Computed values

Crystal & Space group & Method & Remark & Result \\
\hline
Al4NP2As & Pmm2 & DFT (r2SCAN) & without LO-TO splitting & highest Γ-point phonon frequency 540 cm⁻¹ \\
RbAuS & P-6m2 & MACE-MPA-0 (machine-learned potential) & - & lowest zone-center optical phonon frequency (negative if imaginary) 60.74 cm⁻¹ \\
SrBeSbH & P3m1, trigonal & PET-OMAD-S (machine-learned potential) & - & bulk modulus 50 GPa \\
Li$_{4}$AgAu$_{3}$O$_{4}$ & C2/m, monoclinic & SevenNet-l3i5 (machine-learned potential) & - & formation enthalpy -1.0 eV atom⁻¹ \\